At the PBE+rVV10L level, a sheet of WSSe in R3m (2 layers) (remark: doubtful) shows an electron affinity of 3.3 eV.

At the r2SCAN meta-GGA level, Ta2WMoP4 in Amm2, orthorhombic shows a lattice constant a of 3.275 Å, a lattice constant b of 6.488 Å and a lattice constant c of 11.36 Å.